Simulation summary

crystal & symmetry & functional & result \\
\hline
SrY4Zn5 & P4/mmm & DFT-r2SCAN & electrons per atom (filled shells, Y 4d) 2.5; band centre from the Fermi level (filled shells, Y 4d) -1.70 eV; electrons per atom (filled shells, Zn 3d) 9.9; band centre from the Fermi level (filled shells, Zn 3d) -7.19 eV \\
Ca2AgSi3 & Fddd & DFT-r2SCAN & electrons per atom (filled shells, Ag 4d) 9.8; band centre from the Fermi level (filled shells, Ag 4d) -5.83 eV; electrons per atom (filled shells, Si 3p) 3.5; band centre from the Fermi level (filled shells, Si 3p) -3.14 eV \\
LaAcRh4 & F-43m & DFT-r2SCAN & electrons per atom (filled shells, Ac 5f) 0.5; band centre from the Fermi level (filled shells, Ac 5f) -2.08 eV; electrons per atom (filled shells, Rh 4d) 8.2; band centre from the Fermi level (filled shells, Rh 4d) -2.25 eV \\
AgGa₄Mg & No. 216 & DFT-r2SCAN & electrons per atom (filled shells, Ag 4d) 9.8; band centre from the Fermi level (filled shells, Ag 4d) -4.92 eV; electrons per atom (filled shells, Ga 4s) 1.2; band centre from the Fermi level (filled shells, Ga 4s) -5.95 eV; electrons per atom (filled shells, Ga 4p) 2.3; band centre from the Fermi level (filled shells, Ga 4p) -4.25 eV \\
AgClO₄Pb₄ & No. 85 & r²SCAN+rVV10 & electrons per atom (filled shells, Ag 4d) 9.9; band centre from the valence band top (filled shells, Ag 4d) -2.07 eV; electrons per atom (filled shells, Pb 6s) 1.7; band centre from the valence band top (filled shells, Pb 6s) -5.97 eV; electrons per atom (filled shells, Pb 6p) 1.2; band centre from the valence band top (filled shells, Pb 6p) -2.63 eV \\
LaNi₅Zn₇ & No. 44 & DFT-r2SCAN & electrons per atom (filled shells, La 5d) 3.0; band centre from the Fermi level (filled shells, La 5d) -2.88 eV; electrons per atom (filled shells, La 4f) 0.2; band centre from the Fermi level (filled shells, La 4f) -1.97 eV; electrons per atom (filled shells, Ni 3d) 9.0; band centre from the Fermi level (filled shells, Ni 3d) -1.83 eV \\
brüggenite (Ca(IO₃)₂·H₂O) & - & DFT-r2SCAN & electrons per atom (filled shells, H 1s) 0.4; band centre from the valence band top (filled shells, H 1s) -6.61 eV; electrons per atom (filled shells, I 5p) 2.2; band centre from the valence band top (filled shells, I 5p) -4.84 eV; electrons per atom (filled shells, O 2p) 5.0; band centre from the valence band top (filled shells, O 2p) -2.25 eV \\
AgF₈Hg₂Y & No. 97 & DFT-r2SCAN & electrons per atom (filled shells, F 2p) 5.7; band centre from the valence band top (filled shells, F 2p) -4.01 eV \\
AgAuTe & No. 216 & DFT-r2SCAN & electrons per atom (filled shells, Ag 4d) 9.9; band centre from the Fermi level (filled shells, Ag 4d) -4.29 eV; electrons per atom (filled shells, Au 5d) 9.7; band centre from the Fermi level (filled shells, Au 5d) -4.67 eV; electrons per atom (filled shells, Te 5s) 1.9; band centre from the Fermi level (filled shells, Te 5s) -11.92 eV \\
ordered Ba₀.₅Sr₀.₅PdTl₂ & No. 38 & DFT-r2SCAN & electrons per atom (filled shells, Tl 6p) 2.1; band centre from the Fermi level (filled shells, Tl 6p) -2.38 eV \\
Cs₃PrS₆Tb₂ & No. 12 & r²SCAN+rVV10 & electrons per atom (filled shells, Cs 5p) 6.0; band centre from the valence band top (filled shells, Cs 5p) -7.89 eV; electrons per atom (filled shells, Pr 5d) 1.8; electrons per atom (filled shells, Tb 5d) 1.8; electrons per atom (filled shells, S 3p) 4.9; band centre from the valence band top (filled shells, S 3p) -1.28 eV \\
CuGd₄LiO₈ & No. 65 & DFT-r2SCAN & electrons per atom (filled shells, Gd 5d) 1.2; band centre from the valence band top (filled shells, Gd 5d) -2.58 eV; electrons per atom (filled shells, Gd 4f) 7.1; band centre from the valence band top (filled shells, Gd 4f) -2.26 eV; electrons per atom (filled shells, Cu 3d) 9.0; band centre from the valence band top (filled shells, Cu 3d) -3.63 eV \\
Pd₇Te₂Y & No. 139 & DFT-r2SCAN & electrons per atom (filled shells, Te 5p) 4.1; band centre from the Fermi level (filled shells, Te 5p) -4.89 eV \\
K2PtTe3O12 & R-3m & DFT-r2SCAN & electrons per atom (filled shells, Te 5p) 1.2; band centre from the valence band top (filled shells, Te 5p) -6.67 eV; electrons per atom (filled shells, O 2p) 5.0; band centre from the valence band top (filled shells, O 2p) -3.42 eV \\
Cl₆In₂ScTl & No. 148 & r²SCAN+rVV10 & electrons per atom (filled shells, In 5p) 0.8; electrons per atom (filled shells, Cl 3p) 5.4; band centre from the valence band top (filled shells, Cl 3p) -2.39 eV \\
AgSi₃Sr₂ & No. 69 & DFT-r2SCAN & electrons per atom (filled shells, Ag 4d) 9.8; band centre from the Fermi level (filled shells, Ag 4d) -5.62 eV; electrons per atom (filled shells, Si 3p) 3.5; band centre from the Fermi level (filled shells, Si 3p) -2.89 eV \\
FGeLa & No. 63 & DFT-r2SCAN & electrons per atom (filled shells, La 5d) 1.6; band centre from the Fermi level (filled shells, La 5d) -3.90 eV; electrons per atom (filled shells, La 4f) 0.2; band centre from the Fermi level (filled shells, La 4f) -3.03 eV; electrons per atom (filled shells, Ge 4s) 1.3; band centre from the Fermi level (filled shells, Ge 4s) -8.75 eV \\
PbS₄Yb₂ & No. 62 & r²SCAN+rVV10 & electrons per atom (filled shells, Pb 6s) 1.8; band centre from the Fermi level (filled shells, Pb 6s) -7.89 eV; electrons per atom (filled shells, Pb 6p) 1.4; electrons per atom (filled shells, Yb 5d) 1.7; electrons per atom (filled shells, Yb 4f) 13.5; band centre from the Fermi level (filled shells, Yb 4f) -0.81 eV \\
2H-CuO₂Y & - & DFT-r2SCAN & electrons per atom (filled shells, Y 4d) 1.2; band centre from the valence band top (filled shells, Y 4d) -3.79 eV; electrons per atom (filled shells, Cu 3d) 9.6; band centre from the valence band top (filled shells, Cu 3d) -1.01 eV; electrons per atom (filled shells, O 2p) 5.0; band centre from the valence band top (filled shells, O 2p) -3.65 eV \\
AlF₇Rb₃ & No. 127 & DFT-r2SCAN & electrons per atom (filled shells, Rb 4p) 6.0; band centre from the Fermi level (filled shells, Rb 4p) -6.72 eV; electrons per atom (filled shells, Al 3p) 0.5; band centre from the Fermi level (filled shells, Al 3p) -2.72 eV; electrons per atom (filled shells, F 2p) 5.7; band centre from the Fermi level (filled shells, F 2p) -1.27 eV \\
Ce₆O₁₂Pa & No. 148 & r²SCAN+U & electrons per atom (filled shells, Ce 5d) 1.2; band centre from the Fermi level (filled shells, Ce 5d) -4.60 eV; electrons per atom (filled shells, Ce 4f) 1.0; band centre from the Fermi level (filled shells, Ce 4f) -0.77 eV; electrons per atom (filled shells, Pa 6d) 1.6; band centre from the Fermi level (filled shells, Pa 6d) -5.31 eV \\
Cr₂Nb₃Ru & No. 123 & DFT-r2SCAN & electrons per atom (filled shells, Nb 4d) 4.1; band centre from the Fermi level (filled shells, Nb 4d) -2.53 eV; electrons per atom (filled shells, Cr 3d) 5.2; band centre from the Fermi level (filled shells, Cr 3d) -1.62 eV; electrons per atom (filled shells, Ru 4d) 7.3; band centre from the Fermi level (filled shells, Ru 4d) -3.19 eV \\
Al₄FeRhY₂ & No. 38 & DFT-r2SCAN & electrons per atom (filled shells, Al 3p) 2.3; band centre from the Fermi level (filled shells, Al 3p) -2.76 eV \\
Al₂CuGaLa & No. 44 & DFT-r2SCAN & electrons per atom (filled shells, Ga 4s) 1.1; band centre from the Fermi level (filled shells, Ga 4s) -6.51 eV; electrons per atom (filled shells, Ga 4p) 2.3; band centre from the Fermi level (filled shells, Ga 4p) -3.03 eV; electrons per atom (filled shells, Al 3p) 2.2; band centre from the Fermi level (filled shells, Al 3p) -3.02 eV \\
Li2PbNiO4 & Imma & r²SCAN+U & electrons per atom (filled shells, O 2p) 5.1; band centre from the valence band top (filled shells, O 2p) -2.62 eV \\
Bi₂RhSr & No. 71 & r²SCAN+rVV10 & electrons per atom (filled shells, Rh 4d) 8.6; band centre from the Fermi level (filled shells, Rh 4d) -2.29 eV; electrons per atom (filled shells, Bi 6s) 1.8; band centre from the Fermi level (filled shells, Bi 6s) -11.24 eV; electrons per atom (filled shells, Bi 6p) 3.6; band centre from the Fermi level (filled shells, Bi 6p) -3.02 eV \\
Ba2Pt4CuGa3 & P-4m2 & DFT-r2SCAN & electrons per atom (filled shells, Ga 4s) 1.4; band centre from the Fermi level (filled shells, Ga 4s) -6.58 eV; electrons per atom (filled shells, Ga 4p) 2.3; band centre from the Fermi level (filled shells, Ga 4p) -3.35 eV \\
Na3Pr2TmSe6 & C2/m & r²SCAN+rVV10 & electrons per atom (filled shells, Pr 5d) 1.8; electrons per atom (filled shells, Tm 5d) 1.8; electrons per atom (filled shells, Se 4p) 4.9; band centre from the valence band top (filled shells, Se 4p) -1.53 eV \\
Ni₅Sb₂ & No. 12 & DFT-r2SCAN & electrons per atom (filled shells, Ni 3d) 9.0; band centre from the Fermi level (filled shells, Ni 3d) -1.90 eV; electrons per atom (filled shells, Sb 5s) 1.6; band centre from the Fermi level (filled shells, Sb 5s) -10.83 eV; electrons per atom (filled shells, Sb 5p) 3.6; band centre from the Fermi level (filled shells, Sb 5p) -4.94 eV \\
CaCu2Zn2 & I4/mmm & DFT-r2SCAN & electrons per atom (filled shells, Cu 3d) 9.8; band centre from the Fermi level (filled shells, Cu 3d) -3.20 eV; electrons per atom (filled shells, Zn 3d) 10; band centre from the Fermi level (filled shells, Zn 3d) -7.47 eV \\
SrEr2Se4 & Pnma & r²SCAN+rVV10 & electrons per atom (filled shells, Er 5d) 1.8; electrons per atom (filled shells, Se 4p) 4.9; band centre from the valence band top (filled shells, Se 4p) -2.03 eV \\
Ce₃N₈NpSr₄ & No. 166 & DFT-r2SCAN & electrons per atom (filled shells, Np 5f) 3.8; band centre from the valence band top (filled shells, Np 5f) -0.82 eV; electrons per atom (filled shells, N 2p) 4.2; band centre from the valence band top (filled shells, N 2p) -2.18 eV \\